Computed values

Crystal, Symmetry, Case, Method, Remark, Result
In2GaP3, I-4m2, at 8 GPa, GW (G0W0@r2SCAN), -, calculated energy gap 2.1 eV
tetragonal SrMgCu, No. 129, -, PET-OMAD-S (machine-learned potential), -, elastic stiffness c44 20.39 GPa; Poisson's ratio from the Hill-averaged bulk and shear moduli 0.313; longitudinal wave speed c_L in a polycrystal 3.543 km/s; isotropic aggregate V_S 1.849 km/s; θ_D^el 209.9 K
Cs2ThAu2Se4, C2/m, -, MGGAC, doubtful, directionally averaged hole effective mass (harmonic mean) 0.687 mₑ
hexagonal Ti3Co2In3, No. 189, keeping the Zr3Co2In3 lattice, DFT (PBEsol), -, D(E) averaged from about 0.2 eV below to about 0.2 eV above E_F 0.704 states/eV per atom
rhombohedral Cs2RbSbF6, No. 146, -, DFT (r2SCAN), -, mean electronic dielectric constant ε_∞ 2.343; direction-averaged n(0) 1.531; signed birefringence (n_ε − n_ω) -0.014
tetragonal CsSrH2F, No. 123, -, SOGGA, -, effective mass of electrons 0.42 mₑ
Ti3Bi, Pm-3n, -, WC, -, V/N 18 A^3/atom
FrGaO2, I-42d, -, PET-MAD-S 1.6+D3(BJ) (machine-learned potential), -, V/N 19 A^3/atom
orthorhombic ordered Mg0.75Cd0.25Se, No. 65, -, DFT (r2SCAN), -, E_form -1.2 eV atom⁻¹
tetragonal Zr2As, No. 139, -, hybrid DFT (HSE06), without LO-TO splitting, highest-frequency Γ mode without LO–TO splitting 297 cm^-1
orthorhombic Hf3Rh6ZnGa2, No. 71, -, PET-MAD-S 1.6 (machine-learned potential), -, highest Γ-point phonon frequency of the simulation cell 202.8 cm^-1
cubic Ga4AsBi3, No. 215, -, OFR2, -, D(E) averaged from about 0.2 eV below to about 0.2 eV above E_F 0.059 states/eV per atom